Computed values

r2SCAN molecular dynamics run on Si₀.₅Ge₀.₅(100)-(2×1) with one H per dimer atom and 4.9 F per nm² substituted for H, recoil ejection of Ge from the surface, kick along the outward normal to the Ge atom, which has 2 Ge-Si and 1 Ge-Ge bonds to the surface and lies 2.62 Å below the highest atom, 1.22 nm² cell at 0 K, one trajectory after a recoil of 7.486 eV finished: restoring force on Ge at 136.3 fs = 0.57 eV/Å, restoring force on Ge at 173.8 fs = 0.39 eV/Å, restoring force on Ge at 217.3 fs = 0.21 eV/Å